DFT results

* LiAgTa2O6 in R3: DSH calculated band gap 4.87 eV